V2Fe2PtNi3 [I4mm], on the lattice of Mn2Fe2PtNi3 | DFT (PBEsol) | B0 258 GPa
Fe3SiTe2 [P63/mmc] | r2SCAN+rVV10 | B0 55 GPa
ZrTeHI [R3m, rhombohedral] | PET-OMat-S+D3(BJ) (machine-learned potential) | B0 44 GPa
Hg3CdS2Se2 [Cmm2, orthorhombic] | DFT (PBEsol) | B0 56 GPa
TlAlPo2 [I4/mcm, tetragonal] | DFT (PBEsol) | B0 28 GPa
Na3ClBr2 [P-3m1] | SevenNet-l3i5 (machine-learned potential) | B0 20 GPa
Ga2B6N5P3 [P3m1, trigonal] | MACE-MPA-0 (machine-learned potential) | B0 199 GPa
PdAu4 [Immm, orthorhombic] | PET-OMAD-S (machine-learned potential) | B0 171 GPa
BaMnOsO6 [P312, trigonal] | SevenNet-0 (machine-learned potential) | B0 81 GPa
Cr6C5 [C2/m] | DFT (PBEsol) | B0 241 GPa
HfZr3Sn2As2 [P3m1, trigonal] | DFT (PBEsol) | B0 112 GPa
YMn2PbSi [I4mm, tetragonal] | MACE-MPA-0 (machine-learned potential) (remark: not the ground state) | B0 62 GPa
Hf2Zr2TiS10 [R3m, rhombohedral] | MACE-MPA-0 (machine-learned potential) | B0 90 GPa
FeRhNi6 [Fmmm, orthorhombic] | MACE-MPA-0 (machine-learned potential) | B0 206 GPa
NbZn2Tl [P4/mmm, tetragonal] | DFT (PBEsol) | B0 125 GPa
Li2Ta2SeTe3 [P3m1, trigonal], at 4 GPa | CHGNet 0.3.0 (machine-learned potential) | B0 72 GPa
AgPSe2 [R-3m, rhombohedral] | MACE-MPA-0 (machine-learned potential) | B0 60 GPa
C26H12F6P2S4 [P-1] | r2SCAN+D3(BJ) | B0 12 GPa
Mo3Co4Ni5 [P4/mmm, tetragonal] | MACE-MPA-0 (machine-learned potential) | B0 203 GPa
Sc5Co4Sn [P4/mmm, tetragonal] | DFT (r2SCAN) (remark: doubtful: it relaxed to a cell whose proportions differ from the given one's by over 8%) | B0 93 GPa
Ag5Ni3 [P2/m, monoclinic] | MACE-MPA-0 (machine-learned potential) | B0 106 GPa
MoCrIr6 [P4/mmm, tetragonal] | MACE-MPA-0 (machine-learned potential) | B0 344 GPa
Pb4Sn2STe5 [P3m1, trigonal] | DFT (PBEsol) | B0 47 GPa
KNaBeGeF6 [R3, rhombohedral] | PET-MAD-S 1.6+D3(BJ) (machine-learned potential) | B0 24 GPa